Computed values

Calculations on Bi2NiO6 [P4_2/mnm] with Boltzmann equation in r²SCAN (remark: without scattering by electrons or spins) yield a ratio of the best direction's lattice thermal conductivity to the worst's at 300 K by the Boltzmann equation in r2SCAN of 1.03, a lattice thermal conductivity in r2SCAN at 300 K in the worst direction of 9.68 W/(m K) and a mean lattice thermal conductivity at 300 K by the Boltzmann equation in r2SCAN of 9.79 W/(m K). Calculations on SrLaGa3O7 [Cmm2] with DFT (r2SCAN) yield a share of the positive part of the expansion at 300 K that modes with a negative Grüneisen parameter cancel, by r2SCAN of 0.00 %, a mean linear thermal expansion at 300 K in the full quasi-harmonic approximation by r2SCAN of 9.0 10⁻⁶/K and a mismatch between 5 × 10⁻⁶/K and the mean linear thermal expansion from 300 to 1000 K by r2SCAN of 4.76 10⁻⁶/K. Calculations on Sc2Ge2O7 [P21/m] with DFT (r2SCAN) yield a volume of 12.0 Å³ per atom. Calculations on magnesium orthotellurate [R-3] with G₀W₀@r²SCAN (with r²SCAN's spin-orbit coupling added) yield a calculated least direct gap by G0W0 with spin-orbit coupling of 6.72 eV and a calculated excess of the least direct gap over the band gap by G0W0 with spin-orbit coupling of 0.23 eV. Calculations on NaReO4 [I41/a] with Boltzmann equation in r²SCAN yield a share of the lattice thermal conductivity that is tunnelling between modes at 300 K by the Boltzmann equation in r2SCAN of 26.62 %, a ratio of the best direction's lattice thermal conductivity to the worst's at 300 K by the Boltzmann equation in r2SCAN of 1.09, a lattice thermal conductivity in its worst direction at 300 K by the Boltzmann equation in r2SCAN of 0.85 W/(m K), a mean width of the phonons, as a share of their frequency, at 300 K by the Boltzmann equation in r2SCAN of 6.90 % and a mean lattice thermal conductivity in r2SCAN at 300 K of 0.903 W/(m K). With an optimally tuned hybrid with spin-orbit coupling, we obtain for Ag2CdSiTe4 [I-4] a calculated band gap of 1.68 eV. With DFT (r2SCAN), we obtain for CoV2S4 [C2/m] a density of 4.24 g/cm³, an energy above competing phases of 30 meV/atom, a cohesive energy of 4.72 eV/atom and a states at Fermi level of 0.06 per eV per atom. Calculations on Cd3PI3 [Pm] with an optimally tuned hybrid (PBE-based, with a spin-orbit correction) yield a calculated excess of the least direct gap over the band gap, by the optimally tuned hybrid of 0.00 eV.